{"formula": "NiTiTe4", "sg": "P-3m1", "xc": "r²SCAN+rVV10", "density [g/cm³]": 6.82, "energy above competing phases [meV/atom]": 2, "cohesive energy [eV/atom]": 3.84, "states at Fermi level [per eV per atom]": 0.49}
{"formula": "Hf3TaFe8", "sg": "P3m1", "xc": "r2SCAN", "density [g/cm³]": 11.27, "energy above competing phases [meV/atom]": 16, "cohesive energy [eV/atom]": 5.56, "states at Fermi level [per eV per atom]": 0.57}
{"formula": "Cu3GaO6", "sg": "Pc, monoclinic", "xc": "r2SCAN", "density [g/cm³]": 6.25, "cohesive energy [eV/atom]": 4.08}
{"formula": "Nb3Rh2As2", "sg": "P21/m", "xc": "r²SCAN+rVV10", "density [g/cm³]": 9.56, "energy above competing phases [meV/atom]": 70, "cohesive energy [eV/atom]": 6.08, "states at Fermi level [per eV per atom]": 0.54}